Within r2SCAN, crystalline WC on amorphous ZrO2 with 2 O/nm² between them (remark: a learned potential made the glass) is found to have a metal work function after separation from the dielectric of 5.314 eV and an unrelaxed work of adhesion of 2.897 J/m^2.

Within r2SCAN, crystalline Ta3Os on amorphous Al2O3 with 7 O/nm² between them (remark: a learned potential made the glass) is found to have a metal work function after separation from the dielectric of 4.974 eV and an unrelaxed work of adhesion of 2.030 J/m^2.

Within r²SCAN+rVV10, SrSi6N8 (100) (Imm2) on top of PbS (100) (Fm-3m) is found to have a work of interfacial separation of 1.16 J/m^2, a closest atomic contact across the interface of 2.15 Å and a dipole potential step across the interface of 1.02 eV.

Within a dielectric-dependent hybrid+SOC, β-Al0.5Ga1.5O3/β-Al0.75Ga1.25O3 on β-Al0.75Ga1.25O3(001) is found to have a conduction band lineup (second layer measured from the first layer) of 0.237 eV, a calculated band gap of the first layer of 5.611 eV and a calculated band gap of the second layer of 5.937 eV.

In substituting for Si at the Ti5Si3(0001)/Si(111) interface (1.95×10¹⁴ cm⁻²) was studied in HSE06 (remark: another sort of site lies lower; the contact is strongly strained; an idealized interface; the same calculation in r2SCAN failed its lab check), where its interfacial segregation energy (Si bulk reference) equals -1.77 eV, its dopant energy at the interface relative to that in bulk Ti5Si3 equals -1.93 eV and its solute partitioning energy from silicon into Ti5Si3 equals 0.16 eV.

Within r2SCAN, a crystalline AgMg gate on a-Al2O3 (remark: a learned potential made the glass) is found to have a metal work function after separation from the dielectric of 3.610 eV and an unrelaxed work of adhesion of 1.941 J/m^2.

Within r²SCAN with HSE06 band edges, largely disordered La3Lu on amorphous ZrO2 with 4.5 O/nm² between them (remark: a learned potential made the glass; doubtful) is found to have a ΦBp of 4.426 eV.

Within r²SCAN+rVV10, HoHg (100) (Pm-3m) on top of BaTiF6 (10-10) (R-3m) is found to have a closest atomic contact across the interface of 2.17 Å and a dipole potential step across the interface of -1.07 eV.